First-principles data

r2SCAN+rVV10 gives the band of the C-H stretch of CH3 bonded to N (the 3rd highest in wavenumber of 3 such; one mode per cell) at the reacting site after the step N-H* + Hf(NMe2)4 → N-Hf(NMe2)3* + HNMe2 on amorphous Si₃N₄ slab bearing 4.3 NH₂ and 4.3 NH per square nanometer of surface (in-plane cell area of 1.2 nm²) (remark: such values missed their lab check in r2SCAN+rVV10; one small patch, and a learned potential made the glass; the product may have lower forms) a harmonic frequency ω of 2947 cm⁻¹, an anharmonic frequency (Morse estimate) of 2817 cm⁻¹ and a harmonic wavenumber with deuterium substituted for hydrogen of 2129 cm⁻¹.